First-principles data

DFT-HSE06 predicts that BaPbO$_2$ (#15) has a theoretical band gap of 2.65 eV. DFT-HSE06 gives bismuth tetrathiophosphate (BiPS$_4$) (#73) a theoretical band gap of 2.29 eV. DFT-HSE06 predicts that Rb2ZnSnSe4 (I-42m) has a theoretical band gap of 2.76 eV. r²SCANh gives Bi17ScIn6O36 (P1) a theoretical band gap of 3.26 eV. DFT-HSE06 predicts that Ba$_{24}$Te$_{15}$SO$_{72}$ (#156) has a theoretical band gap of 3.91 eV. r²SCAN+U gives Li3W4O4(PO4)5 (Cc) a theoretical band gap of 2.73 eV. r²SCANh gives BaSn$_3$O$_4$ (#190) a theoretical band gap of 2.71 eV. DFT-HSE06 gives Ba$_3$ZnO$_4$ (#140) a theoretical band gap of 2.33 eV. DFT-HSE06 gives CdZnSi$_2$P$_4$ (#82) a theoretical band gap of 2.13 eV. DFT-r2SCAN gives Ru$_4$BeSi$_3$ (#139) a theoretical band gap of 0.00 eV. DFT-HSE06 gives BaZnOSe (#186) a theoretical band gap of 3.07 eV. r²SCAN+rVV10 predicts that Sc(SeO3)Cl (Pnma) has a theoretical band gap of 4.36 eV.